HISS predicts that H_i near the Al2O3/InAs(001) interface with In termination (0.9 Å into the amorphous Al2O3 from interface 2, the lower cation-terminated (001) face of InAs against Al2O3, bonded to 1 O at charge +1, bonded to 1 Al at charge -1) (remark: one site in one model; shallow levels aren't counted; includes a wider rearrangement of the stack) has a lowest-energy charge state over the entire InAs bandgap of 1 e.